Ca2Ag3AuAl4 (#115); DFT (r2SCAN); Ag 4d PDOS per atom integrated over occupied states 9.8; centre of gravity of the occupied Ag 4d states with respect to the Fermi energy -5.67 eV; Au 5d PDOS per atom integrated over occupied states 9.6; centre of gravity of the occupied Au 5d states with respect to the Fermi energy -5.36 eV; Al 3p PDOS per atom integrated over occupied states 2.6; centre of gravity of the occupied Al 3p states with respect to the Fermi energy -2.71 eV
Zr2Ti3In3 (#71); DFT (r2SCAN); In 5p PDOS per atom integrated over occupied states 2.5; centre of gravity of the occupied In 5p states with respect to the Fermi energy -2.76 eV